- Al2GaP2As(010) slab (space group Imm2, #44), d_slab = 17.6 Å: HSE06@PBE ionization potential (IP) 5.73 eV
- GaAlN2, film with its surfaces parallel to the (11-20) planes, slab thickness of about 8 Å: DFT (PBEsol) conduction band minimum below the vacuum level 3.69 eV
- Zn3S2Se(11-20) slab (space group P3m1, #156), d_slab = 5.8 Å: PBE0@PBE ionization potential (IP) 7.03 eV
- B20 cobalt monosilicide(001) slab (space group P2_13, #198), d_slab = 8.9 Å: revPBE (remark: doubtful: it includes the strain energy of another functional's geometry) γ_surf 1.74 J m-2
- Sn2Si3C2Ge3 (space group P1, #1), point defect V_Si[0] (site 3 of 3), cell size N_atoms = 30: r2SCAN meta-GGA DOS near EF (about ±0.4 eV) 0.104 states/eV per atom
- LaYTa2O8 (space group P2, #3), point defect La_Ta[0] (site 2 of 2), cell size N_atoms = 24: DFT (PBEsol) calculated maximum gap around the Fermi energy 4.036 eV, calculated occupied-unoccupied gap 0.000 eV
- TiNbO4(010) slab (space group Cmmm, #65), d_slab = 6.8 Å: DFT (PBE) DOS near EF (about ±0.2 eV) 0.677 states/eV per atom
- TaNbAsP(11-20) slab (space group P3m1, #156), d_slab = 10.1 Å: MACE-MPA-0 (machine-learned potential) γ_surf 1.84 J m-2
- InSbSeTe2 (space group R3m, #160), ultrathin sheet, layer number N = 1: DFT-LDA (remark: doubtful) conduction band minimum below the vacuum level 3.75 eV
- WMoS2Se2 (space group Pm), sheet, 3 layers: PBE+D3(BJ) mean nearest-neighbour distance 2.446 Å, height difference Δz between the highest and lowest atoms 15.73 Å, mean interlayer distance 6.237 Å
- hafnium diselenide(001) slab (space group P2_1/c, #14), d_slab = 9.9 Å: r2SCAN meta-GGA γ_surf 0.67 J m-2
- Hg2ZnTe3 (space group C2, #5): HSE06@PBE (remark: doubtful: the step to a band edge, which was taken from another method's bands, may not hold here) calculated band-gap energy 1.12 eV
- PbGe7 (space group Pmm2), neutral Pb-on-Ge antisite (site 4 of 5), 32-atom cell: DFT (PBEsol) DOS near EF (about ±0.4 eV) 0.119 states/eV per atom
- gallium telluride (space group R3m, #160), ultrathin sheet, 2 ML: HSE06@PBE (remark: doubtful) ionization potential (IP) 5.16 eV; vs experimental value: GaTe (C2/m): ionisation energy = 4.95 eV
- PdTeSe(11-20) slab (space group P3m1, #156), d_slab = 9.8 Å: DFT (PBEsol) WF 4.64 eV
- 2H-silicon carbide, point defect P_C, 1 out of 18: PET-OMat-S (machine-learned potential) substitution energy 1.58 eV
- RuNi2Si6(001) slab (space group Immm, #71), d_slab = 17.4 Å: DFT (PBEsol) WF 5.09 eV
- diamond cubic silicon(111) slab, 9.4 Å film with H-terminated surfaces: PBE0@PBE calculated band-gap energy 2.40 eV; vs experimental value: bulk Si (cubic, Fd-3m): band gap = 1.12 eV (298 K)
- MgCd2ZnO4 (space group Amm2, #38), point defect V_Mg[0], cell size N_atoms = 32: DFT (PBEsol) (remark: doubtful: the moment doesn't fit the electron count, so bands are partly filled on this k-mesh) total spin magnetic moment of the cell 1.843 Bohr magnetons, maximum spin magnetic moment on a single atom 0.357 Bohr magnetons
- Be3CdS3Se (space group R3m, #160): DFT (PBEsol) a-axis length 3.590 Å, c 36.73 Å, ρ_calc 3.824 g/cc, mean nearest-neighbour distance 2.168 Å, minimum interatomic distance 2.084 Å
- Pt2Al3 (space group P-3m1), Sn substituting for Al (11-fold site), under -0.8% of biaxial strain in the (0001) plane, 1 in 27: DFT (PBEsol) substitution energy 1.31 eV
- CdMnCl4 (space group P2/m, #10), ultrathin sheet, layer number N = 1: DFT-LDA maximum spin magnetic moment on a single atom 4.301 Bohr magnetons
- VPt3 (space group Pm-3m, #221), point defect Fe_V, 1 out of 8: DFT (PBE) substitution energy 0.84 eV
- PdNiGaAs (space group Pmn2_1, #31): r2SCAN+rVV10 DOS near EF (about ±0.2 eV) 0.298 states/eV per atom
- Ba2SrSn3O9 (space group P-3m1, #164): MACE-MPA-0 (machine-learned potential) average volume per atom 14.4 A^3/atom
- PbGe2 (space group P-6m2, #187): DFT (PBE) average volume per atom 30.0 A^3/atom
- C54 TiSi2 (space group Fddd), (100) surface, 3.6 Å film: PET-MAD-S 1.6 (machine-learned potential) γ_surf 1.96 J m-2
- zinc-blende GaSb (space group F-43m), (110) surface, 8.8 Å film: HSE03 conduction band minimum below the vacuum level 3.84 eV; vs experimental value: electron affinity = 4.06 eV (single crystal, (110) face, photoelectric threshold minus gap)
- Cd2HgSSe2 (space group Imm2, #44): DFT (PBEsol) formation energy per atom -0.46 eV/atom
- Ir4Pd (space group C2/m, #12): PET-OMat-S (machine-learned potential) Voigt–Reuss–Hill shear modulus 158.2 GPa, Young's modulus E in the Hill approximation 400.4 GPa, Poisson's ratio (Voigt–Reuss–Hill average) 0.266, polycrystalline longitudinal sound velocity 4.997 km s⁻¹, aggregate shear-wave velocity VS 2.823 km s⁻¹, Debye temperature (elastic) 382.1 K
- Rh2CdPb3 (space group Fmm2), (110) surface, 5.0 Å film: DFT (PBE) γ_surf 0.68 J m-2
- tetragonal tungsten disilicide(110) slab, d_slab = 15.9 Å: DFT (PBEsol) DOS near EF (about ±0.2 eV) 0.410 states/eV per atom